DFT results

| Formula | Symmetry | System | Functional | Result |
|---|---|---|---|---|
| ZnRhIrSi | F-43m, #216 | - | r2SCAN | density of states within about 0.4 eV of the Fermi level 0.430 states/eV per atom |
| TiLaGe3 | P6_3/mmc, #194 | gadolinium-for-lanthanum substitution (GdLa), 1-in-6 replacement | PBEsol+U | density of states within about 0.4 eV of the Fermi level 0.317 states/eV per atom; spin polarisation near the Fermi level 0.17 %; net spin moment of the cell 7.005 μB; largest spin moment on one atom 6.908 μB |
| LaNi2GeN | C2/c | neutral Ge vacancy, 30-atom cell | PBEsol | density of states within about 0.4 eV of the Fermi level 0.714 states/eV per atom |
| CuCaO2 | Cmcm, #63 | sulfur-for-oxygen substitution (SO) (3-fold site), 1-in-16 replacement | PBEsol | density of states within about 0.4 eV of the Fermi level 0.166 states/eV per atom |